First-principles data

crystal, space group, theory, unscreened plasma energy of free electrons [eV], least unscreened plasma energy over polarisations [eV], lowest plasmon [eV], plasmonic quality −ε1/ε2 at 633 nm, sunlight absorbed by an opaque piece [%], daylight through a 10 nm film [%]
CaPdSn, Pnma, r²SCAN, 3.89, 3.24, 12.66, 0.18, 42, 37
Mg3Ni4Al, P4/mmm, r²SCAN, 5.18, 5.07, 14.91, 0.48, 36, 37